First-principles data

Nb3V2Zn (space group No. 65)
functional: HSE06 hybrid DFT
remark: doubtful: it relaxed to a cell whose proportions differ from the given one's by over 8%
mean density of states in a window of roughly ±0.4 eV centred on EF: 0.746 states/eV per atom
highest zone-center phonon frequency of the computed cell: 278.6 cm^-1
ΔE_mix vs. Cmmm V5Zn and Cmmm Nb5Zn: 19.56 meV per atom

SrAuGe3 (space group No. 107)
functional: r2SCAN meta-GGA
mean density of states in a window of roughly ±0.2 eV centred on EF: 0.225 states/eV per atom
Drude ħω_p (rms average over x, y and z): 5.070 eV
ħω_p,ab: 5.981 eV
ωp ∥ c: 2.362 eV
ρ × λ (directional average): 20.02 10⁻¹⁶ Ω m²
(ρλ)_ab: 14.76 10⁻¹⁶ Ω m²